| formula | space group | theory | result |
|---|---|---|---|
| L10 CoNi | P4/mmm | DFT-r2SCAN | reflectance dip wavelength 600 nm; reflectance at the dip 62 % |
| hexagonal Ba2La3Si7 | P-62m | DFT-r2SCAN | compression modulus 59 GPa |
| cubic Mg6HfO8 | Fm-3m | DFT-r2SCAN | shear modulus of elasticity 99.9 GPa; elastic modulus (E) 241 GPa; Poisson's coefficient ν 0.21; ρ 4.78 g cm⁻³; bulk modulus B 138 GPa; universal elastic anisotropy index 0.38 |
| monoclinic Ba2CeUS6 | P21/c | r²SCAN+rVV10 | theoretical smallest direct band-gap energy Eg,dir 0.07 eV; theoretical band gap including spin-orbit coupling 0.00 eV |
| rhombohedral IrPtCu2 | R-3m | DFT-r2SCAN | reflectance at a wavelength of 450 nm 60 %; reflectance at a wavelength of 550 nm 65 %; reflectance at a wavelength of 633 nm 69 %; reflectance at a wavelength of 650 nm 70 % |
| trigonal HgPdCl6 | P-31c | r²SCAN+rVV10 | energy separation ΔE to the next valence band 0.00 eV |
| monoclinic C14H16O2 | P21 | DFT-HSE06 | theoretical smallest direct band-gap energy Eg,dir 5.16 eV; theoretical band gap including spin-orbit coupling 5.16 eV |
| hcp Eu | - | DFT-r2SCAN | reflectance at a wavelength of 450 nm 50 %; reflectance at a wavelength of 550 nm 49 %; reflectance at a wavelength of 633 nm 50 %; reflectance at a wavelength of 650 nm 50 % |
| monoclinic BaMn2Si2O7 | C2/c | r²SCAN+U shifted to the HSE06 gap | direct absorption edge (α = 1 μm⁻¹) 5.18 eV; theoretical absorption onset relative to the band gap 1.06 eV; direct absorption edge (α = 10 μm⁻¹) 6.51 eV; α at 589 nm (direct transitions only) 0.00 per μm; limiting efficiency of a 0.5-micrometre-thick solar cell based on the direct absorption spectrum 0.0 % |
| rhombohedral RaTi(BO3)2 | R-3m | DFT-r2SCAN | me* 2.20 m_e |
| orthorhombic Ba4BiScTi4O15 | Cmmm | r²SCAN+SOC | band gap Eg including spin-orbit coupling (r2SCAN) 1.94 eV |
| Na2LaCeTi4O12 | C2 | r²SCAN+U | Ce atomic magnetic moment μ(Ce) 0.90 μ_B |
| orthorhombic Cs2TiP2 | Ibam | r²SCAN+rVV10 | modulus of the titanium nuclear quadrupole coupling e²Qq/h 31.2 MHz; highest ν_NQR(Ti) 6.70 MHz; electric field gradient Vzz at P 4.02 ×10²¹ V/m²; asymmetry parameter of the electric field gradient at P 0.25 |
| monoclinic Zr2NiAs | P21/m | DFT-r2SCAN | mean Zr Bader volume 15.0 Å³; mean Ni Bader volume 18.4 Å³; mean As Bader volume 22.1 Å³ |
| monoclinic C2H8CuMoN2O4 | P21/c | r²SCAN+rVV10 | E above hull 121 meV per atom; cohesive energy per atom 4.37 eV/atom; ρ 2.88 g cm⁻³ |
| Ba2PdPtBi4 | Amm2 | r²SCAN+rVV10 | ε2 at 0.5 eV excluding the intraband (Drude) term 50; ε2 at 0.75 eV excluding the intraband (Drude) term 37; ε2 at 1 eV excluding the intraband (Drude) term 23; ε2 at 1.25 eV excluding the intraband (Drude) term 19; ε2 at 1.5 eV excluding the intraband (Drude) term 17; ε2 at 2 eV excluding the intraband (Drude) term 12 |
| kotoite-type Cd3(BO3)2 | - | DFT-r2SCAN | Pugh ratio (K/G) 3.04; longitudinal speed of sound 5.61 km/s; transverse speed of sound 2.68 km/s; average sound velocity 3.02 km/s; Debye temperature 395 K; κ_min 1.2 W/m·K |
| monoclinic RbPa(BO3)2 | C2/c | r²SCAN shifted to the HSE06 gap | RI (long-wavelength limit) 1.71; electronic dielectric constant 2.92; n at 589 nm 1.73; long-wavelength birefringence 0.085; birefringence at 589 nm 0.090; Abbe number (νd) 42 |
| rhombohedral NiGe(BO3)2 | R-3 | r²SCAN+U | shear modulus of elasticity 111 GPa; elastic modulus (E) 281 GPa; Poisson's coefficient ν 0.26; ρ 4.82 g cm⁻³; bulk modulus B 185 GPa; universal elastic anisotropy index 0.75 |
| cubic Ba2MgSbO6 | Fm-3m | DFT-HSE06 | maximum magnitude of the atomic-sphere moment μ(O) 0.17 μ_B |
| AgAuP3 | C2/m | DFT-r2SCAN | energy separation ΔE to the next valence band 0.66 eV |
| triclinic NpSe2BrCl | P-1 | DFT-HSE06 | theoretical bandgap 1.61 eV |
| Pd4Cu5Ge | P-1 | DFT-r2SCAN | CIELAB lightness 83; a* 0.00; b* coordinate in CIELAB colour space 6; C* value in CIELAB color space 6 |
| tetragonal Ba3Fe2O5Te | P4/mmm | DFT-r2SCAN | hole eff. mass (ab plane) 0.49 m_e |